First-principles data

aqueous [Hf(HPO4)(H2PO4)(OH)(H2O)3] complex, pentagonal bipyramidal, singlet, ligand bound by 3 phosphoryl O, protonated at phosphoryl O ×3; ligand, in any protonation state: phosphate; B3LYP-D4/C-PCM with no outer waters; shortest bond length from Hf to the ligand's phosphoryl O: 2.131 Å; longest bond length from Hf to the ligand's phosphoryl O: 2.156 Å; r(Hf-OH): 1.948 angstrom; shortest Hf–O_w bond distance: 2.258 angstrom; length of the longest hafnium–water bond: 2.320 angstrom